{"formula": "TiRhCu", "sg": "I4mm", "xc": "r2SCAN+SOC", "electronic DOS in a window of about ±0.2 eV centered on the Fermi energy [states/eV per atom]": 0.395, "mean Fermi velocity ⟨vF⟩ [10⁵ m/s]": 3.154}
{"formula": "tetragonal GeMo4Si2V", "sg": "I4/mcm, tetragonal", "xc": "PET-OMat-S (machine-learned potential)", "remark": "without LO-TO splitting", "maximum zone-center phonon frequency (no LO-TO splitting) [1/cm]": 402}
{"formula": "L10 manganese aluminum", "case": "vanadium-on-Al substitution, 1 in 16", "xc": "PET-OMat-S (machine-learned potential)", "substitution energy E_sub [eV]": 0.4}
{"formula": "orthorhombic HfSiW", "sg": "Pnma, orthorhombic", "case": "K-on-Hf substitution, 1 in 8", "xc": "PBEsol", "substitution energy E_sub [eV]": 5.5}
{"formula": "cubic In2IrRh", "sg": "Fm-3m, cubic", "case": "Au-on-Ir substitution, 1 in 8", "xc": "LDA", "electronic DOS in a window of about ±0.4 eV centered on the Fermi energy [states/eV per atom]": 0.549}
{"formula": "tetragonal FePtSb2Zr2", "sg": "I-42d, tetragonal", "case": "Mn-on-Fe substitution, 1 in 4", "xc": "MACE-MPA-0+D3(BJ) (machine-learned potential)", "substitution energy E_sub [eV]": 0.7}
{"formula": "Sr5O4", "sg": "I4/m", "case": "W substituting for Sr (5-fold site), 1 in 20", "xc": "r2SCAN+D3(BJ)", "remark": "doubtful: differences from other cells or methods may come from unequal k-meshes, smearings or other settings", "maximum local spin moment [μ_B]": 1.635}
{"formula": "Mg3Cd2HgS6", "sg": "P3m1", "case": "Li substituting for Hg, 1 in 4", "xc": "r2SCAN", "remark": "doubtful: the moment doesn't fit the electron count, so bands are partly filled on this k-mesh", "net spin magnetization integrated over the cell [μ_B]": 0.556, "maximum local spin moment [μ_B]": 0.107}
{"formula": "cubic CoMn2Sn", "sg": "F-43m, cubic", "case": "Ti-on-Mn substitution (next to 4 Mn and 4 Sn), 1 in 16", "xc": "MACE-MPA-0 (machine-learned potential)", "substitution energy E_sub [eV]": -0.4}
{"formula": "tetragonal In3Pt12Ta", "sg": "P4/mmm, tetragonal", "case": "Zn-on-In substitution (site 1 of 2), 1 in 6", "xc": "r2SCAN", "electronic DOS in a window of about ±0.4 eV centered on the Fermi energy [states/eV per atom]": 0.515}
{"formula": "tetragonal CaGeTa (101)", "sg": "P4/nmm, tetragonal", "case": "3.6 Å film", "xc": "r2SCAN", "average nearest-neighbor distance ⟨dNN⟩ [Å]": 2.766, "height difference between the highest and lowest nuclei in the film [Å]": 2.678, "shortest interatomic distance d_min [Å]": 2.696}
{"formula": "triclinic copper(II) hexafluorosilicate", "sg": "P-1, triclinic", "case": "O-on-F substitution (site 1 of 3), 4.17% O", "xc": "PBEsol+D3", "remark": "doubtful", "net spin magnetization integrated over the cell [μ_B]": 1, "maximum local spin moment [μ_B]": 0.743}
{"formula": "hexagonal Al3Co2PtZr3 (10-10)", "sg": "P-62m, hexagonal", "case": "12.0 Å film", "xc": "HSE06", "electronic DOS in a window of about ±0.2 eV centered on the Fermi energy [states/eV per atom]": 0.529}
{"formula": "rhombohedral LuO3Y", "sg": "R3c, rhombohedral", "xc": "MS-PBEl", "remark": "doubtful", "hole effective mass (harmonic mean over directions) [mₑ]": 2.425}
{"formula": "rhombohedral NiPd2Sn4 (11-20)", "sg": "R-3m, rhombohedral", "case": "10.5 Å film", "xc": "r2SCAN", "workfunction [eV]": 4.5}
{"formula": "tetragonal MoRh8", "sg": "I4/mmm, tetragonal", "xc": "MACE-MPA-0 (machine-learned potential)", "volume [A^3/atom]": 14}
{"formula": "AuCu3-type Pd3Y", "xc": "HSE06", "computed band gap [eV]": 0.0, "experiment": "band gap = 0 eV (a metal, no gap)"}
{"formula": "hexagonal NaPZn", "sg": "P6_3/mmc, hexagonal", "case": "Al-on-Zn substitution, 1 in 8", "xc": "PBEsol", "remark": "doubtful", "net spin magnetization integrated over the cell [μ_B]": 0.408, "maximum local spin moment [μ_B]": 0.046}
{"formula": "tetragonal BaBiFS2 (100)", "sg": "P4/nmm, tetragonal", "case": "10.3 Å film", "xc": "HSE06", "E_vac − E_VBM [eV]": 4.7}
{"formula": "tetragonal CuGaHg2S4", "sg": "I-4, tetragonal", "case": "Al-on-Hg substitution (site 1 of 2), 1 in 8", "xc": "PBEsol", "substitution energy E_sub [eV]": -1.0}
{"formula": "trigonal Hf2S4Se2Zr", "sg": "P3m1, trigonal", "xc": "HSE06+D3(BJ)", "computed maximum gap around the Fermi energy [eV]": 1.130, "computed energy gap between occupied and unoccupied states [eV]": 1.130}
{"formula": "hexagonal AsC2Hf4Se (11-20)", "sg": "P-6m2, hexagonal", "case": "5.1 Å film", "xc": "v2-sregTM", "workfunction [eV]": 3.8}
{"formula": "rhombohedral HNbPo2", "sg": "R3m, rhombohedral", "xc": "rev-vdW-DF2", "formation energy from the elements [eV atom⁻¹]": -0.2}
{"formula": "trigonal Al3CuSi2Zr3", "sg": "P31m, trigonal", "case": "In-on-Al substitution, 1 in 9", "xc": "r2SCAN", "substitution energy E_sub [eV]": 1.0}
{"formula": "trigonal ordered Sn0.4375Ge0.5625", "sg": "P3m1, trigonal", "case": "neutral Ge vacancy (site 2 of 9), 48-atom cell", "xc": "r2SCAN", "remark": "doubtful: the moment doesn't fit the electron count, so bands are partly filled on this k-mesh", "net spin magnetization integrated over the cell [μ_B]": 0.667, "maximum local spin moment [μ_B]": 0.097}
{"formula": "trigonal BeTe2Zn (11-20)", "sg": "P3m1, trigonal", "case": "8.2 Å film", "xc": "PBEsol", "E_vac − E_VBM [eV]": 5.4}
{"formula": "Fe4Co4PtNi", "sg": "Amm2", "case": "(010) surface, 3.6 Å film", "xc": "PBEsol+DMFT", "computed band gap [eV]": 0.0}
{"formula": "monoclinic Al3Mn2Si2", "sg": "Cm, monoclinic", "case": "neutral native Al interstitial, 35-atom cell", "xc": "LDA", "electronic DOS in a window of about ±0.4 eV centered on the Fermi energy [states/eV per atom]": 0.438, "net spin magnetization integrated over the cell [μ_B]": 0.000, "maximum local spin moment [μ_B]": 0.000}
{"formula": "In2TeSe", "sg": "P63mc", "case": "sheet, 1 layer", "xc": "HSE06+D3", "effective mass of electrons [mₑ]": 0.18}
{"formula": "orthorhombic FeZn2 (001)", "sg": "Cmcm, orthorhombic", "case": "8.4 Å film", "xc": "r2SCAN+rVV10", "workfunction [eV]": 4.7}
{"formula": "orthorhombic N2RuZr4", "sg": "Cmcm, orthorhombic", "case": "Sc-on-Zr substitution (next to 2 N and 2 Ru), 1 in 16", "xc": "PBEsol", "remark": "doubtful: it relaxed to a cell whose proportions differ from the given one's by over 8%", "substitution energy E_sub [eV]": 0.2}
{"formula": "CaPt2GaSn", "sg": "P4/nmm", "case": "(101) surface, 7.9 Å film", "xc": "r2SCAN+SOC", "workfunction [eV]": 3.4}